Computed values

1. TlGaSe2 (thallium gallium diselenide) in I4/mcm, No. 140: r2SCAN meta-GGA crystallographic density D_x 6.72 g/cc, energy above the lowest-energy combination of other phases 11 meV/atom, atomization energy per atom 3.18 eV/atom; vs lab value: density 6.72 g/cm³ (TlSe type, high-pressure form II, directly measured density)
2. Zn8Pt2Pd in Immm, No. 71: r2SCAN meta-GGA crystallographic density D_x 10.57 g/cc, energy above the lowest-energy combination of other phases 27 meV/atom, atomization energy per atom 2.89 eV/atom, total DOS at the Fermi energy 0.26 per eV per atom